First-principles data

## substitutional nitrogen (N_O) near the interface in an amorphous Al2O3-on-InGa3Zn2O8 stack, both layers amorphous, 5.2 Å into the amorphous Al2O3 from interface 1, at a site bonded to 4 Al, Fermi level at the VBM of amorphous InGa3Zn2O8, against N2 molecules and O2 molecules
DFT-r2SCAN results
remark: one site in one model; includes a wider rearrangement of the stack; not converged with the cell's size; not checked against measurements
E_f (q = +5): 2.53 eV
E_f (q = +4): 2.70 eV